At the r²SCAN level, the c-BN (110)–ZrVSi interface shows an interfacial energy per unit area (γ_int) of 3.06 J/m².

According to r²SCAN, the CdSe (0001)–V2AlC interface has an interfacial energy per unit area (γ_int) of 0.09 J/m².

According to r²SCAN, the c-BN (001)–ZrRu interface has an interfacial energy per unit area (γ_int) of 3.06 J/m².

At the r²SCAN level, the β-Ga2O3 (010)–Mg5Ga2 interface shows an interfacial energy per unit area (γ_int) of -0.91 J/m².

According to r²SCAN, the BeTe (001)–CaAu5 interface has an interfacial energy per unit area (γ_int) of -0.11 J/m².

According to r²SCAN, Lu3Si5 on Si(110), with segregated B has an interfacial energy per unit area (γ_int) of 0.67 J/m².

At the r²SCAN level, ScZn on GaP(001) shows an interfacial energy per unit area (γ_int) of -1.19 J/m².

At the r²SCAN level, Ta2Si on Si(111), with segregated Ga shows an interfacial energy per unit area (γ_int) of 1.38 J/m².